Computed values

With VASP (PBE), we obtain for a 20 µm thick 2H-BP layer with a doping concentration of 2 × 10¹⁵ cm⁻³ a V_(BR) of 843 V and an Eth,h of 3.14 eV. Calculations on NaLuTe₂ (sodium lutetium telluride) in R3̄m with r2SCAN yield a calculated band-gap energy of 1.60 eV. With r2SCAN, we obtain for SmCo2Ni2Sb in Cmmm a mass density of 8.80 g/cm^3, an E_hull (compound itself excluded from the hull) of 246 meV per atom and a total density of states (TDOS) at EF of 0.67 per eV per atom. With r2SCAN, we obtain for a (201̄) slab of LaIr₃B₂ (lanthanum iridium boride) in C2/m a WF of 3.90 eV.